{"compound": "NbCo2Zn", "space_group": "Fm-3m", "method": "DFT-PBEsol", "remark": "without LO-TO splitting", "top optical phonon [cm⁻¹]": 236}
{"compound": "CaCu2SiS4", "space_group": "I-42m, tetragonal", "method": "DFT (LDA)", "remark": "without LO-TO splitting", "top optical phonon [cm⁻¹]": 525}
{"compound": "Ru2SiP", "space_group": "P4/mmm, tetragonal", "method": "DFT-PBEsol", "remark": "without LO-TO splitting", "top optical phonon [cm⁻¹]": 458}
{"compound": "CaZrN2", "space_group": "R-3m", "system": "at 12 GPa", "method": "SevenNet-0 (machine-learned potential)", "remark": "without LO-TO splitting", "top optical phonon [cm⁻¹]": 601}